Task: estimate the r2SCAN+rVV10 result for niobium cluster containing 6 atoms, supported on ruthenium(0001) (minimum-energy surface-parallel geometry).
Answer: smallest Nb-Nb separation within the cluster 2.75 angstrom, shortest distance to a surface Ru atom 2.32 angstrom, overall charge state of the cluster from Bader charge analysis 3.61 e, total Hirshfeld spin moment of the cluster 0.0 μB and adhesion energy relative to the free cluster frozen in its supported geometry (positive = bound) 27.12 eV